Simulation summary

According to HSE06, LaScGeN₂O₂ (P3m1) has a calculated min. direct gap of 2.722 eV.
At the r²SCAN level, BeCdHg4Zn2Te8 (Cm) (at 2 GPa) shows a calculated min. direct gap of 0.462 eV.